Simulation summary

r2SCAN+rVV10 run on K2YInCl6 [R3] finished: distance to the next valence band = 1.76 eV
DFT (r2SCAN) run on Pd3BiP [Imma] finished: states at Fermi level with spin-orbit coupling = 0.40 per eV per atom
r2SCAN+U+rVV10 run on RbK2Cu2Cl6 [C2/m] finished: electrons per atom (filled shells, Cl 3p) = 5.7, band centre from the Fermi level (filled shells, Cl 3p) = -2.67 eV
DFT (r2SCAN) run on Pr2ZrS5 [Pnma] (remark: 4f levels left out) finished: energy above hull = 0.0 meV/atom, density = 5.05 g/cm³
DFT (r2SCAN) run on Ti2SnN [R3m] finished: volume = 14.3 Å³ per atom
r2SCAN+U run on Ba4YCo3O12 [Cm] finished: elastic constant (C11) = 206 GPa, elastic constant (C12) = 74.1 GPa, elastic constant (C13) = 73.1 GPa, elastic constant (C22) = 204 GPa, elastic constant (C23) = 70.1 GPa, elastic constant (C33) = 233 GPa
DFT (r2SCAN) run on Ag3Au4Sn2 [P-1] finished: mean Bader basin volume (Ag) = 16.7 Å³, mean Bader basin volume (Au) = 20.7 Å³, mean Bader basin volume (Sn) = 18.3 Å³
DFT (r2SCAN) run on Pd5CuZn6 [Cmmm] finished: permittivity at 633 nm (ε1) = -8.8, permittivity at 633 nm (ε2) = 8.5
r2SCAN+rVV10 run on BaSrPdZn [R3m] finished: states at the Fermi level per eV per atom of its element (Ba 5d) = 0.64, states at the Fermi level per eV per atom of its element (Sr 4d) = 0.55, states at the Fermi level per eV per atom of its element (Pd 4d) = 0.10, states at the Fermi level per eV per atom of its element (Zn 3d) = 0.005
DFT (r2SCAN) run on Na3AlP3O9N [P213] finished: electron density of states mass = 0.51 m_e, effective density of conduction states at 300 K = 9.2e+18 per cm³, distance to the next conduction band = 1.67 eV, hole mass = 25 m_e, hole density of states mass = 21 m_e, effective density of valence states at 300 K = 2.4e+21 per cm³
hybrid DFT (HSE06) run on Rb2WBr2F4 [I4/mmm] finished: theoretical least direct gap = 2.50 eV
DFT (r2SCAN) run on LiSGaF (LiSrGaF6) [P-31c] finished: hole mass (in the ab plane) = 20 m_e, hole mass (along c) = 21 m_e
r2SCAN+rVV10 run on CsRb3I4 [Cmmm] finished: theoretical least direct gap = 4.40 eV, theoretical band gap with spin-orbit coupling = 4.09 eV
r2SCAN shifted to the HSE06 gap + SOC run on CsBi(SeO4)2 [R-3] finished: refractive index at 589 nm (across c) = 1.84, refractive index at 589 nm (along c) = 1.86
r2SCAN+rVV10 run on KTl5Cl6 [C2/m] finished: formation energy = -1.36 eV per atom
DFT (r2SCAN) run on LaZn9Al2 [I41/amd] finished: mean Bader basin volume (La) = 22.5 Å³, mean Bader basin volume (Zn) = 16.5 Å³, mean Bader basin volume (Al) = 11.8 Å³